First-principles data

TASK predicts that O_i point defect near the interface of a-HfO2 on a-Al2O3 (0.9 Å into the amorphous HfO2 from interface 1, bonded to 1 Hf + 1 O at charge +2, bonded to 2 Al + 1 Hf at charge -2) (remark: one site in one model; a metastable level in HSE06; the glass itself may hold the carrier; includes a wider rearrangement of the stack; not converged with the cell's size; its depth differs with its charge; the same calculation in HSE06 missed its lab check) has an E(+1/-2) − E_V, with E_V of amorphous HfO2 of 0.71 eV and an E(0/-1) − E_V, with E_V of amorphous HfO2 of 0.69 eV.
r2SCAN predicts that O-deficient site (V_O) with added N close to the a-HfO2/a-SiO2 interface (2.7 Å into the amorphous HfO2 from interface 1) (remark: one site in one model; the glass itself may hold the carrier; the passivant doesn't stay bonded at the defect; the defect moves or rebonds away from this site; includes a wider rearrangement of the stack; the same calculation in HSE06 missed its lab check) has an E(+5/+4) − E_V, with E_V of amorphous HfO2 of 0.20 eV.